Within HSE06, monoclinic In₂TeS₂ (Cm) is found to have a theoretical band gap of 0.0 eV.